* hydrogen-free a-SiOC containing 9 at.% carbon (Si42C10O64 cell), reaction Si-C + HF → Si-F + H-C of one molecule with one Si-C bond, lowest value found among bonds of this type: r²SCAN on r²SCAN+rVV10 geometries (remark: the same calculation in r2SCAN+rVV10 missed its lab check on reaction energies; the glass is a bond-switching model) reaction energy (from the free gas and the empty glass, negative if favourable) -2.48 eV
* a-InGaZnO4 (cooling rate 270 K/ps), Zn atom (bonded to 6 O; to 5 O without the defect; 2.98 Å from the defect) at interstitial H (charge -1; as H on metal; nearest metals Ga at 1.6 Å, Ga at 2.2 Å, In at 2.2 Å, Ga at 2.8 Å and Zn at 3.0 Å): r2SCAN (remark: such values missed their lab check; a learned potential made the glass; usually not the lowest form at this charge) quadrupole coupling C_Q of ⁶⁷Zn 24.0 MHz, field-gradient asymmetry η 0.58
* a-SiN:H ([H] = 20 at.%, cell composition Si44N62H26), reaction Si-N + NH3 → Si-NH2 + H-N of one molecule with one Si-N bond, at one 1.79 Å bond picked for a low transition state and for a low product, with the attacked Si bonded to 1 H and 3 N, and the leaving N to 1 H and 2 Si at angles of 109° and 136° to the bond: transition-state theory on r²SCAN+rVV10 (remark: not checked against measurements; the glass is a bond-switching model; may be several orders of magnitude too high; includes a lasting rearrangement of the glass; no tunnelling or back reaction) log10 of the rate per bond in s⁻¹ (in equilibrium with the gas at 1 bar, 25 °C) 2.1
* HCl surface species on a NbSi2(10-12) slab with silicon termination: rev-vdW-DF2 (remark: this method missed its lab check on binding energies) harmonic free energy of adsorption at 10 Pa (200 °C) 0.72 eV, harmonic free energy of adsorption at 10 Pa (300 °C) 0.91 eV, harmonic free energy of adsorption at 10 Pa (400 °C) 1.10 eV
* phosphorus substituting for silicon with added hydrogen close to the interface between SiO2 and Si(001), at a depth of 3.7 Å in the Si from interface 1: HSE06 (remark: one site in one model) net spin moment (charge state 0) 0.00 μB
* zinc blende Al0.67Sc0.33N with Ca on 2.08% of the cation sites and O on 2.08% of the anion sites, stress-free, one quasi-random Al31Sc16CaN47O cell: PBEsol (remark: not checked against measurements) energy relative to the wurtzite phase 110.7 meV per formula unit
* trimethylaluminum (TMA) adsorbed on clean Ru(0001), molecular adsorption, coverage 0.99 nm⁻²: rev-vdW-DF2 (remark: at best metastable, as a reacted form is lower in r2SCAN+rVV10) shortest bond from adsorbate Al to surface Ru 2.49 Å
* an isolated pair of neutral Mg and W atoms, lowest electronic state found, the interaction energy over the bare nuclei's repulsion: scalar-relativistic r²SCAN (remark: not checked against measurements; lacks spin-orbit coupling, which matters here) screening function (0.9 Å apart) 0.0116, screening function (1 Å apart) 0.00849, screening function (1.1 Å apart) 0.00620, screening function (1.2 Å apart) 0.00446, screening function (1.3 Å apart) 0.00322, screening function (1.4 Å apart) 0.00236
* an isolated pair of neutral Ga atoms, lowest electronic state found, the interaction energy over the bare nuclei's repulsion: scalar-relativistic r²SCAN (remark: not checked against measurements) screening function (0.6 Å apart) 0.0362, screening function (0.7 Å apart) 0.0244, screening function (0.8 Å apart) 0.0168, screening function (0.9 Å apart) 0.0111, screening function (1 Å apart) 0.00736, screening function (1.1 Å apart) 0.00495
* gas-phase reaction Al(C2H5)2Cp → Al(C2H5)Cp + C2H5: optB88-vdW//PBE0-D3(BJ) (remark: not checked against measurements) reaction enthalpy at 298 K 277.0 kJ/mol
* [Si(C4H4O5)(OH)3]− in water, trigonal bipyramidal, singlet, ligand bound by 1 alcohol O and 1 carboxyl O, protonated at carboxyl O; ligand, in any protonation state: L-malate: ωB97M-V/SMD//B3LYP-D4 with no outer waters Wiberg bond order from Si to the ligand's alcohol O 0.65, Wiberg bond order from Si to the ligand's carboxyl O 0.41, lowest Wiberg bond order from Si to hydroxide 0.61, highest Wiberg bond order from Si to hydroxide 0.69
* h-BN-like AlN with 25% Sc substitution on the cation sublattice, layers constrained to be planar, +2% biaxial strain relative to the wurtzite phase's (0001) plane, one Al36Sc12N48 SQS cell: HSE06 on r²SCAN+rVV10 geometries (remark: not checked against measurements) energy relative to the wurtzite film 154.8 meV per formula unit
* a-SiO2 (4.1 OH/nm²), reaction O-H* + Ru(acac)3 → O-Ru(acac)2* + Hacac (Ru(acac)3 = tris(acetylacetonato)ruthenium) at a full inhibitor layer of acetic acid (bound by AcOH + OH* → C2H3O2* + H2O; 3.4 per nm²), slab cell with a surface area of 1.45 nm²: optB88-vdW//r²SCAN+rVV10 (remark: not checked against measurements; an unconfirmed saddle; one patch of a glass that a learned potential made; the slab has a lower form) transition-state energy (relative to the separated reactants) 0.76 eV
* [Zn(C3H4N2)(H2O)5]²⁺(aq) + C3H4N2(aq) ⇌ [Zn(C3H4N2)2(H2O)4]²⁺(aq) + H2O, ligand, in any protonation state: imidazole: r²SCAN-D4/SMD//B3LYP-D4 with no outer waters (remark: the same calculation in ωB97M-V/SMD missed its lab check; the method's mean absolute error on like measurements is 8.8 log units) log10 of the binding constant at 25 °C 2.5
* single Cl atom bound to the Si-terminated tetragonal MoSi2(112) slab already carrying 7.3 N adatoms per nm², lateral cell area: 1.24 nm²: optB88-vdW//rev-vdW-DF2 (remark: the same calculation in rev-vdW-DF2 missed its lab check on clean surfaces; the surface itself rearranges; the layer has a lower arrangement that the search missed; may include a further rebuilding of the surface) adsorption energy (negative if bound) -3.77 eV, change in adsorption energy from the clean surface (positive if weaker) -0.01 eV
* elementary step N(CH3)3* + * → CH3N(CH2)CH3* + H* on Ni(111): harmonic transition-state theory on r²SCAN+rVV10//rev-vdW-DF2 (remark: the same calculation in rev-vdW-DF2 missed its lab check on barriers) log10 of the forward rate constant in s⁻¹ (200 °C) 5.2, log10 of the forward rate constant in s⁻¹ (300 °C) 6.5, log10 of the forward rate constant in s⁻¹ (400 °C) 7.4, log10 of the backward rate constant in s⁻¹ (300 °C, per site at unit coverages) 4.8, log10 of the reaction probability per collision from the gas (300 °C) -0.2
* surface-hydroxylated anatase TiO2(001) (4.7 OH_t/nm²), C atom (in C4H12N, which has no bond to the surface; bonded to 3 H and C) of reacted BuNH2 (turned into C4H12N (with H from the slab, with no bond to the surface)), adsorbate coverage of 0.78 per nm²: r²SCAN+rVV10 (remark: the real surface's full reconstruction is left out; other products may be lower) bond length C-H 1.09 Å, bond length C-C 1.52 Å, height above the adsorbate-free surface's top heavy atom 2.3 Å
* BaF2 (barium fluoride) (space group Fm-3m, No. 225), (110) cleavage, fluorite-type structure, with a stepped cut in a cell of 4.38 × 12.39 Å: r²SCAN+rVV10 on r²SCAN geometries (remark: not checked against measurements) relaxed work of separation (both faces together, for the lowest structure found in r2SCAN) 1.111 J/m²
* complex formation step NH3 + [Au(H2O)4]³⁺ ⇌ [Au(NH3)(H2O)3]³⁺ + H2O in aqueous medium: DLPNO-CCSD(T)/CBS//B3LYP-D4 plus ωB97M-V/SMD solvation with no outer waters (remark: the same calculation in ωB97M-V/SMD missed its lab check; the method's mean absolute error on like measurements is 9.5 log units) log10 of the binding constant at 25 °C 23.9
* Ir3 La7 (space group P6_3mc, No. 186), after r2SCAN structural relaxation: HSE06 + Boltzmann transport with a constant mean free path (remark: not checked against measurements) transverse orbital magnetoresistance Δρ/ρ (averaged over three axes, with field times mean free path at 100 T nm) 6.9 %, transverse orbital magnetoresistance Δρ/ρ (averaged over three axes, with field times mean free path at 1000 T nm) 130 %, longitudinal orbital magnetoresistance Δρ/ρ (averaged over three axes, with field times mean free path at 100 T nm) 2.6 %, longitudinal orbital magnetoresistance Δρ/ρ (averaged over three axes, with field times mean free path at 1000 T nm) 32 %
* Hf1 Os1 P1 (space group P-62m, No. 189), after r2SCAN structural relaxation: r²SCAN + spin-orbit coupling product ρλ of resistivity and mean free path (constant mean free path, along a) 35.7 ×10⁻¹⁶ Ω m², product ρλ of resistivity and mean free path (constant mean free path, along c) 9.74 ×10⁻¹⁶ Ω m², product ρλ of resistivity and mean free path (constant mean free path, from the conductivity's mean over directions) 18.9 ×10⁻¹⁶ Ω m²
* Pca2₁ Hf0.5Zr0.5O2 with Ga on 3.12% and Ta on 3.12% of the cation sites, mechanically free, single SQS configuration Hf15Zr15GaTaO64, uniform polarization flip, spacer layers turn polar and polar layers turn into spacers: r²SCAN+rVV10 (remark: not checked against measurements) energy of the reversed state relative to the start, with the dopants left in place -1.0 meV per formula unit, spontaneous polarization (half the charge switched along c) 51.6 μC/cm²
* the gas-phase dissociative ionization e⁻ + GeMe3(dmae) → GeMe2(dmae) + CH3⁺ + 2 e⁻, dmae: 2-dimethylaminoethoxo: r²SCAN-D4//ωB97X-D3(BJ) (remark: not checked against measurements) thermochemical threshold energy at 0 K 13.16 eV
* Al-terminated RuAl(100) with N at the transition state for inward diffusion, between the most stable adsorbed and absorbed (≤ 2.15 Å deep) states of N, at 1.4 atoms/nm²: rev-vdW-DF2 height of N above the clean surface's top atoms -0.12 Å, distance from N to the nearest Al 1.83 Å, distance from N to the nearest Ru 1.94 Å, Bader charge of N -1.35 e